- a-SiO2 slab with 4.1 surface OH per nm², reaction O-H* + InCp → O-In* + CpH (InCp = (cyclopentadienyl)indium), 1.45 nm² cell, gas at 10 Pa: transition-state theory on ωB97M-V//r2SCAN+rVV10 (remark: not checked against measurements; one patch of a glass that a learned potential made; the slab has a lower form) E_a,des of the gaseous product at 250 °C (Arrhenius) 0.50 eV, log10 of the desorption rate constant of the gaseous product in s⁻¹ at 250 °C 11.0